According to r2SCAN meta-GGA, Fe₈MgTa₃ (space group P3m1) has a magnetic moment at the Mg site of -0.13 μB.